Computed values

With r2SCAN+rVV10, we obtain for Rb2LiTaO4 in I-4 a theoretical derivative of the energy gap with respect to ln V of -4.84 eV, a dE_g/dP of 114.2 meV per GPa and a theoretical derivative of the smallest direct bandgap with respect to ln V of -4.84 eV. With PBEsol+DMFT at 600 K, we obtain for tetragonal La2Mn2O2S3 in I-4m2, tetragonal (double counting: following, kelvin: 600) a magnetic-ion share of the DMFT DOS at the gap edge where that share is smaller (0 if gapless or if a wide band sets the gap) of 34 %. With PBE, we obtain for trigonal Ti9Sn2B4S5 in P3m1, trigonal a V/N of 14 Å³ per atom. Calculations on rhombohedral CdGa4As4S in R3m, rhombohedral with r2SCAN yield a net spin moment of 0.0 μ_B/atom. Calculations on rhombohedral NiMnAc2O6 in R-3, rhombohedral with r2SCAN+U yield a theoretical E_g (direct) of 2.33 eV. With r2SCAN+rVV10, we obtain for orthorhombic NaPd4P2 in Cmmm, orthorhombic a V/N of 16 Å³ per atom. With PBE, we obtain for tetragonal MnGe2 in I4/mcm, tetragonal a net spin moment of 0.5 μ_B/atom. Calculations on tetragonal TiCrGe in I4/mmm, tetragonal with r2SCAN yield a V/N of 15 Å³ per atom. With r2SCAN, we obtain for tetragonal Mg5Ir2Pt in P4/nmm, tetragonal a net spin moment of 0.0 μ_B/atom. Calculations on monoclinic Na2CdSe2 in C2/m, monoclinic with HSE06 yield a V/N of 27 Å³ per atom. With r2SCAN, we obtain for trigonal LiCo2H2 in P-3m1, trigonal a formation energy from the elements of -0.1 eV atom⁻¹. Calculations on hocartite (Ag2FeSnS4) with r2SCAN yield a largest atom-resolved magnetic moment of 3.28 μ_B, a J_s of 0.00 T and an energy gain of the FM state over the most stable alternative spin configuration of -11 meV per magnetic atom.